short-circuited Al(111)/wurtzite Al<sub>0.67</sub>Sc<sub>0.33</sub>N(0001)/Al(111) capacitor, 8 cation planes thick, ordered alloy with zigzag chains of the rarer cation, fcc Al strained to fit the film, abrupt single-domain model, polarized from bottom to top, with one N vacancy in the outermost layer at the top interface, one per 55 Å², neutral cell by r²SCAN+rVV10 (remark: not checked against measurements; an electrode reconstructed) -> distance from the removed atom's site to the nearest scandium after ionic relaxation 2.15 angstrom, distance from the removed atom's site to the nearest aluminum after ionic relaxation 1.93 angstrom
a shorted capacitor of wurtzite Al0.67Sc0.33N (0001) between Ir(111) electrodes, 8 cation planes thick, ordered alloy with zigzag chains of the rarer cation, fcc Ir strained to fit the film, abrupt single-domain model, polarized from bottom to top, with one N vacancy in the outermost layer at the top interface, one per 55 Å², neutral cell by r²SCAN+rVV10 (remark: not checked against measurements) -> distance from the removed atom's site to the nearest scandium after ionic relaxation 2.29 angstrom, distance from the removed atom's site to the nearest aluminum after ionic relaxation 2.59 angstrom